First-principles data

Within LAK on r2SCAN geometries, an O atom (bonded to 2 Ga and 1 Zn; 3.64 Å from the defect) at interstitial H (charge +1; as a hydroxyl; nearest metals Ga at 2.5 Å, Zn at 2.5 Å, Zn at 2.9 Å, In at 3.1 Å and In at 3.4 Å) in low-density non-crystalline InGaZnO4 (mass density 5.24 g/cm³) (remark: such values missed their lab check; a learned potential made the glass) is found to have a quadrupole coupling C_Q of ¹⁷O of 3.13 MHz.